Simulation summary

crystal	functional	remark	result
tetragonal Ga$_{2}$AsP (100) [zincblende (110)] with a cubic CuCl (110) overlayer	r2SCAN+rVV10	-	separation work 1.14 J/m^2; shortest interatomic distance across the interface 2.17 Å; interfacial dipole -0.04 eV
tetragonal Ba$_{4}$As$_{2}$O (001) with a hexagonal Ru$_{7}$B$_{3}$ (10$\bar{1}$0) overlayer	r2SCAN+rVV10	this method failed a lab check: work of separation	separation work 1.99 J/m^2
orthorhombic KNbO$_{3}$ (010) with a C15 NdPt$_{2}$ (110) overlayer	r2SCAN+rVV10	this method failed a lab check: work of separation	separation work 1.53 J/m^2
Pm-3m NdCd(100) on P4/nmm WO3(001)	r2SCAN+rVV10	this method failed a lab check: work of separation	separation work 3.99 J/m^2
delafossite PtCoO$_{2}$ (0001) with an orthorhombic Cu$_{3}$Sn (100) overlayer	r2SCAN+rVV10	-	separation work 5.07 J/m^2; shortest interatomic distance across the interface 2.60 Å; contact potential difference -0.55 eV
P42/m La2Pd2O5(110) on P63/mmc WS2(0001)	r2SCAN+rVV10	-	separation work 0.62 J/m^2; shortest interatomic distance across the interface 2.77 Å; interfacial dipole -0.87 eV
rhombohedral Bi$_{2}$Te$_{3}$ (0001) with a cubic AgCl (111) overlayer	r2SCAN+rVV10	-	separation work 0.43 J/m^2; shortest interatomic distance across the interface 2.84 Å; interfacial dipole 1.63 eV
CoSi (110)/Au (001) interface	r2SCAN+rVV10	-	ideal work of separation (W$_{sep}$) 2.54 J/m^2; adhesion work (no more than twice the surface energy of the metal) 2.54 J/m^2; contact angle 34 degrees; metal–substrate distance 1.63 Å
Fm-3m Pd(100) on I4/m Zr5Te4(110)	r2SCAN+rVV10	-	separation work 2.58 J/m^2; shortest interatomic distance across the interface 2.47 Å; contact potential difference 1.60 eV
perovskite SrBiO$_{3}$ (010) with a cubic ZrC (100) overlayer	r2SCAN+rVV10	this method failed a lab check: work of separation	separation work 2.16 J/m^2
orthorhombic BiInO$_{3}$ (010) with a cubic BAs (110) overlayer	r2SCAN+rVV10	-	separation work 2.07 J/m^2; shortest interatomic distance across the interface 1.42 Å; interfacial dipole 1.02 eV
Pnma LaAsTe(100) on Cmc21 Bi2GeO5(110)	r2SCAN+rVV10	-	separation work 1.23 J/m^2; shortest interatomic distance across the interface 2.38 Å; interfacial dipole -0.39 eV